At the HISS level, fluorine substituting for oxygen in amorphous indium zinc oxide with In:Zn = 1:2 (first shell of the O site before the defect is introduced: Zn at 1.88 Å, In at 2.03 and 2.05 Å) (remark: a learned potential made the glass; not checked against measurements; one site in one model) shows a reaction energy of filling the O vacancy (negative if favourable) (from ½F2, charge 0 when empty and +1 when filled, Fermi level at the conduction band minimum) of -3.73 eV and a reaction energy of filling the O vacancy (negative if favourable) (from ½F2, charge +2 when empty and +1 when filled, Fermi level at the conduction band minimum) of -5.39 eV.